transition-state theory on optB88-vdW//r²SCAN+rVV10 (no better than guessing on published processes) predicts that the initial uptake of MoCl5 after the inhibitor aniline (100 Pa; a full layer wherever it stays) on Mo(110) (bare) versus SiOCH, represented by methylated amorphous SiO2 with 2.8 Si–CH3 and 1.4 OH per nm² (P_prec = 10 Pa) (remark: r2SCAN+rVV10 missed its lab check on sticking probabilities; first steps on ideal surfaces, not a film's selectivity; one patch of a glass that a learned potential made; the slab may have a lower form; this approach missed its lab check on selectivity; uptake on SiOCH is rough) has a log10 of the uptake selectivity for Mo(110) over SiOCH (ratio of rates) at 250 °C of 2.3 and a log10 of the uptake selectivity for Mo(110) over SiOCH (ratio of rates) at 550 °C of 1.2.